Computed values

Q: What does DFT (r2SCAN) give for Nb₃Co₅Ni₃ [#8] (remark: doubtful: it includes the strain energy of another functional's geometry)?
A: The formation energy is -0.04 eV/atom.

Task: estimate the MACE-MPA-0 (machine-learned potential) result for Sc3InO6 [R3].
Answer: formation energy -3.18 eV/atom

Task: estimate the PBE+D3(BJ) result for ordered Sb₂Se₁.₅Te₀.₅S [#6].
Answer: formation energy -0.27 eV/atom

Task: estimate the r2SCAN+rVV10 result for a sheet of HfSSe [P3m1] (1 layer) (remark: doubtful: it includes the strain energy of another functional's geometry).
Answer: formation energy -1.65 eV/atom